1. InGaZnO4 (R3m) containing 1.4×10²¹ cm⁻³ of Ce_In defects (11.1% of In sites), crystalline, separate Ga and Zn layers, periodic dopants (q = 0), undoped r2SCAN cell, w/o SOC: DFT (r2SCAN) (remark: not checked against measurements; dopant states pin the Fermi level, so the carrier count is an estimate) mean energy of the second-lowest majority-spin Ce f level in the conduction band (above the valence band edge) 4.06 eV, bottom of the second-lowest majority-spin Ce f level in the conduction band (above the valence band edge) 3.74 eV, top of the second-lowest majority-spin Ce f level in the conduction band (above the valence band edge) 4.23 eV, filling of the second-lowest majority-spin Ce f level in the conduction band 0.0 %, share on Ce of the second-lowest majority-spin Ce f level in the conduction band 90 %